Calculated properties

AlN (P63mc) with Sc on 2.78% of the Al sites (1.3×10²¹ cm⁻³), periodic array of neutral dopants, at the undoped r2SCAN lattice, site symmetry 3m / r²SCAN (remark: not checked against measurements) / mean Sc nearest-neighbour bond length: 2.045 Å / length of the shortest bond to scandium: 2.034 Å / largest first-shell Sc–neighbor separation: 2.077 Å / shift of Sc away from its nominal lattice site: 0.05 Å / mean radius R1 of the replaced atom's first coordination shell in the dopant-free host: 1.891 Å